Computed values

Compound & Space group & Theory & Enthalpy of formation [eV per atom] \\
\hline
YScSi & I4/mmm, No. 139 & r²SCAN & -0.74 \\